First-principles data

Task: estimate the r2SCAN+rVV10 result for the reaction Hf(MeCp)2Me(OMe) → C14H19HfO* + H* (by C-H scission; Hf(MeCp)2Me(OMe) = methoxo(methyl)bis(methylcyclopentadienyl)hafnium) at a full inhibitor layer of butanal (bound by butanal → C4H7O* + ½ H2; 3.8 per nm²), less one molecule per cell, on bare Ru(0001) (1.57 nm² cell).
Answer: TS bond length of the reacting C–H pair 1.61 Å, TS bond length of the reacting H–Ru pair 1.70 Å and TS bond length of the reacting C–Ru pair 2.32 Å